According to DFT (r2SCAN), a neutral tin vacancy (VSn) (10-fold site) in AgSn5 (Fmmm, No. 69) (24-atom supercell, Ag-rich conditions) (remark: doubtful: it relaxed to a cell whose proportions differ from the given one's by over 8%) has a formation energy of 0.62 eV.
According to DFT-PBEsol, a neutral Sr vacancy (site 2 of 3) in Sr9CaSi6 (C2/m) (32-atom cell, from the pure elements) has a formation energy of 2.23 eV.
According to MACE-MPA-0 (machine-learned potential), a neutral I-on-Pt antisite in a sheet of AcPtI (24-atom cell, from the pure elements) has a formation energy of 0.89 eV.
At the SCAN level, a neutral nickel vacancy (VNi) in ZrNi4Ga (F-43m, No. 216) (supercell size: 24 atoms, reference: pure elements) (remark: doubtful: it includes the strain energy of another functional's geometry) shows a formation energy of 1.41 eV.